Calculated properties

With ωB97M-V//ωB97X-D3(BJ), we obtain for the Cl-loss channel forming GeCl3⁻ in DEA to gaseous GeCl4 (remark: not checked against measurements) a thermochemical threshold at 0 K of -0.10 eV.
With CCSD(T)//ωB97X-D3(BJ), we obtain for the gas-phase ion-pair formation e⁻ + GeMeF2 → GeF2⁻ + CH3⁺ + e⁻ (remark: not checked against measurements) a thermochemical threshold at 0 K of 10.08 eV.
With ωB97M-V//ωB97X-D3(BJ), we obtain for the I-loss channel forming Mn(CO)3⁻ in DEA to gaseous MnI(CO)3 (remark: not checked against measurements; the double hybrid and the other functionals disagree; a ground state's spin is unsure; spin-contaminated) a thermochemical threshold at 0 K of 1.75 eV.
With PBE0-D3(BJ)//ωB97X-D3(BJ), we obtain for the gas-phase dissociative ionization e⁻ + NiCl2(thf) → NiCl(thf) + Cl⁺ + 2 e⁻ (thf: tetrahydrofuran) (remark: not checked against measurements; the double hybrid and the other functionals disagree) a thermochemical threshold at 0 K of 16.38 eV.
With PBE0-D3(BJ)//ωB97X-D3(BJ), we obtain for dissociative ionization of gaseous MoCl2Br2 into MoCl2Br + Br⁺ + 2 e⁻ by electron impact (remark: not checked against measurements) a thermochemical threshold at 0 K of 14.61 eV.
Calculations on the H-loss channel forming CHF2CF2CF2⁻ in DEA to gaseous CHF2CF2CHF2 (parent molecule: 1,1,2,2,3,3-hexafluoropropane) with r2SCAN-D4//ωB97X-D3(BJ) (remark: not checked against measurements) yield a thermochemical threshold at 0 K of 2.44 eV.
Calculations on the gas-phase dissociative electron attachment e⁻ + GaMe2(OSiH3) → GaMe2⁻ + SiH3O with B2GP-PLYP-D3(BJ)//ωB97X-D3(BJ) (remark: not checked against measurements) yield a thermochemical threshold at 0 K of 4.09 eV.
Calculations on the gas-phase ion-pair formation e⁻ + BMe3(NH3) → BMe2(NH3)⁺ + CH3⁻ + e⁻ with r2SCAN-D4//ωB97X-D3(BJ) (remark: not checked against measurements) yield a thermochemical threshold at 0 K of 8.58 eV.
With ωB97M-V//ωB97X-D3(BJ), we obtain for the gas-phase ion-pair formation e⁻ + TiCl3(NHtBu) → TiCl2(NHtBu)⁺ (rearranged) + Cl⁻ + e⁻ (remark: not checked against measurements) a thermochemical threshold at 0 K of 7.90 eV.
With B2GP-PLYP-D3(BJ)//ωB97X-D3(BJ), we obtain for the gas-phase dissociative ionization e⁻ + IrMe(CO) → Ir(CO) + CH3⁺ + 2 e⁻ (remark: not checked against measurements) a thermochemical threshold at 0 K of 12.20 eV.
Calculations on the gas-phase reaction e + Ti(SH)3 → SH⁺ + Ti(SH)2 + 2e with ωB97M-V//ωB97X-D3(BJ) (remark: not checked against measurements) yield a thermochemical threshold at 0 K of 13.66 eV.
Calculations on the gas-phase dissociative ionization e⁻ + Ru(CO)4(SMe2) → Ru(CO)4⁺ + Me2S + 2 e⁻ with B2GP-PLYP-D3(BJ)//ωB97X-D3(BJ) (remark: not checked against measurements) yield a thermochemical threshold at 0 K of 9.05 eV.